{"formula": "CH2CHCHCH(ads) → CHCHCHCH(ads) + H(ads) on the Mo(110) surface", "xc": "harmonic transition-state theory on r2SCAN+rVV10//rev-vdW-DF2", "remark": "the same calculation in rev-vdW-DF2 missed its lab check on barriers", "log₁₀ of the forward rate constant kf (s⁻¹) at 200 °C": 10.8, "log₁₀ of the forward rate constant kf (s⁻¹) at 300 °C": 11.3, "log₁₀ of the forward rate constant kf (s⁻¹) at 400 °C": 11.6, "log10 of the reverse rate constant in s⁻¹ at 300 °C, per site at unit coverages": 4.3}
{"formula": "the reaction Rh(EtCp)(chd)* + O* → Rh(chd)* + cyclo[C(CH2CH3)(O)CHCHCHCH]* on Rh(111)", "case": "chd: 1,3-cyclohexadiene", "xc": "harmonic transition-state theory on optB88-vdW//rev-vdW-DF2", "remark": "the same calculation in rev-vdW-DF2 missed its lab check on barriers; the path may rise further; a lower path, on which other bonds change too, may exist; only an estimate, as no saddle converged", "lg(kf/s⁻¹) at 200 °C, site-normalised, unit coverages": 4.2, "lg(kf/s⁻¹) at 300 °C, site-normalised, unit coverages": 5.6, "lg(kf/s⁻¹) at 400 °C, site-normalised, unit coverages": 6.6, "log10 of the reverse rate constant in s⁻¹ at 300 °C, per site at unit coverages": -3.1}
{"formula": "the reaction C6H6* → cyclo[CCHCHCHCHCH]* + H* on Ru(10-15)", "xc": "harmonic transition-state theory on rev-vdW-DF2", "remark": "this method missed its lab check on barriers", "log₁₀ of the forward rate constant kf (s⁻¹) at 200 °C": 9.6, "log₁₀ of the forward rate constant kf (s⁻¹) at 300 °C": 10.1, "log₁₀ of the forward rate constant kf (s⁻¹) at 400 °C": 10.5, "log10 of the reverse rate constant in s⁻¹ at 300 °C, per site at unit coverages": 7.0, "log10 of the fraction of gas-phase collisions with the surface that lead to reaction at 300 °C": 0.0}
{"formula": "surface reaction SiHCH3_ads → CH3_ads + SiH_ads on CoSi2(111), Si termination", "xc": "harmonic transition-state theory on RPBE//rev-vdW-DF2", "log₁₀ of the forward rate constant kf (s⁻¹) at 200 °C": -2.6, "log₁₀ of the forward rate constant kf (s⁻¹) at 300 °C": 0.0, "log₁₀ of the forward rate constant kf (s⁻¹) at 400 °C": 1.9, "log10 of the reverse rate constant in s⁻¹ at 300 °C, per site at unit coverages": 0.7}
{"formula": "the reaction Co(CO)(NO)* → Co(CO)* + NO* on Co/Si-terminated CoSi(100)", "xc": "harmonic transition-state theory on RPBE//rev-vdW-DF2", "remark": "an earlier saddle may be higher", "log₁₀ of the forward rate constant kf (s⁻¹) at 200 °C": 4.9, "log₁₀ of the forward rate constant kf (s⁻¹) at 300 °C": 6.3, "log₁₀ of the forward rate constant kf (s⁻¹) at 400 °C": 7.3, "log10 of the reverse rate constant in s⁻¹ at 300 °C, per site at unit coverages": 9.5}
{"formula": "reaction of adsorbed Al(CH3CH(CH2)CH3)3 with adsorbed NiCl2 to give adsorbed Al(CH3CH(CH2)CH3)3Cl and NiCl on the Al/Ni-terminated (110) surface of NiAl", "xc": "harmonic transition-state theory on optB88-vdW//rev-vdW-DF2", "remark": "the same calculation in rev-vdW-DF2 missed its lab check on barriers; DFT didn't follow the whole path", "lg(kf/s⁻¹) at 200 °C, site-normalised, unit coverages": 6.6, "lg(kf/s⁻¹) at 300 °C, site-normalised, unit coverages": 7.7, "lg(kf/s⁻¹) at 400 °C, site-normalised, unit coverages": 8.4, "log10 of the reverse rate constant in s⁻¹ at 300 °C, per site at unit coverages": 8.8}
{"formula": "dissociation of cyclo[C(CH2)CHCHCHCH]* into cyclo[C(CH2)CCHCHCH]* and H* on the Si-terminated PtSi(011) surface (axes b < a < c)", "xc": "harmonic transition-state theory on optB88-vdW//rev-vdW-DF2", "remark": "the same calculation in rev-vdW-DF2 missed its lab check on barriers; only an estimate, as no saddle converged", "log₁₀ of the forward rate constant kf (s⁻¹) at 200 °C": -1.6, "log₁₀ of the forward rate constant kf (s⁻¹) at 300 °C": 1.0, "log₁₀ of the forward rate constant kf (s⁻¹) at 400 °C": 2.9, "log10 of the reverse rate constant in s⁻¹ at 300 °C, per site at unit coverages": 3.3, "log10 of the fraction of gas-phase collisions with the surface that lead to reaction at 300 °C": 0.0}
{"formula": "conversion of Ta(NH)Cl* + H* to Ta(NH)* + HCl* on the N termination of ε-TaN(10-11)", "xc": "harmonic transition-state theory on optB88-vdW//rev-vdW-DF2", "remark": "the same calculation in rev-vdW-DF2 missed its lab check on barriers; freeing the products takes more than this barrier; probably too high; only an estimate, as no saddle converged; a reactant or product has no intact minimum", "lg(kf/s⁻¹) at 200 °C, site-normalised, unit coverages": -18.8, "lg(kf/s⁻¹) at 300 °C, site-normalised, unit coverages": -13.1, "lg(kf/s⁻¹) at 400 °C, site-normalised, unit coverages": -9.1}
{"formula": "the reaction CH2C(C)NH2* → CH2CC* + NH2* on Mo/N-terminated β-Mo2N(001)", "xc": "harmonic transition-state theory on optB88-vdW//rev-vdW-DF2", "remark": "the same calculation in rev-vdW-DF2 missed its lab check on barriers; the program warned about an electronic state", "log₁₀ of the forward rate constant kf (s⁻¹) at 200 °C": 4.0, "log₁₀ of the forward rate constant kf (s⁻¹) at 300 °C": 5.7, "log₁₀ of the forward rate constant kf (s⁻¹) at 400 °C": 7.0, "log10 of the reverse rate constant in s⁻¹ at 300 °C, per site at unit coverages": 1.4}
{"formula": "elementary step MoCl4* + H* → MoCl3* + HCl* on hexagonal MoSi2(10-11) with Si termination", "xc": "harmonic transition-state theory on RPBE//rev-vdW-DF2", "remark": "the surface itself rearranges; the saddle is only one stage's, and another may be higher; DFT didn't follow the whole path", "lg(kf/s⁻¹) at 200 °C, site-normalised, unit coverages": 1.2, "lg(kf/s⁻¹) at 300 °C, site-normalised, unit coverages": 3.2, "lg(kf/s⁻¹) at 400 °C, site-normalised, unit coverages": 4.6, "log10 of the reverse rate constant in s⁻¹ at 300 °C, per site at unit coverages": 4.5}
{"formula": "reaction Ir(EtCp)(cod)* → Ir(cyclo[C(CHCH3)CHCHCHCH])(cod)* + H* on Ir(111) precovered with 5.0 O per nm²", "case": "1.61 nm² cell, cod: 1,5-cyclooctadiene", "xc": "harmonic transition-state theory on optB88-vdW//rev-vdW-DF2", "remark": "the same calculation in rev-vdW-DF2 missed its lab check on clean surfaces' barriers; may be too fast, as any rise to the separated fragments isn't counted", "log₁₀ of the forward rate constant kf (s⁻¹) at 200 °C": 3.5, "log₁₀ of the forward rate constant kf (s⁻¹) at 300 °C": 5.2, "log₁₀ of the forward rate constant kf (s⁻¹) at 400 °C": 6.3}